Within vdW-DF3-opt1, IrZrBa (P4/nmm) (remark: doubtful: it includes the strain energy of another functional's geometry) is found to have a heat of formation of -0.52 eV per atom.
Ba4Li3AgCu4As8 (I-42m) was studied in MS0 (remark: doubtful: it includes the strain energy of another functional's geometry), where its heat of formation equals -0.72 eV per atom.
SnTiS3Se (P3m1) was studied in PET-OMat-S+D3(BJ) (machine-learned potential), where its heat of formation equals -0.88 eV per atom.
Within DFT-r2SCAN, Al6AsP5 (R3) is found to have a heat of formation of -0.72 eV per atom.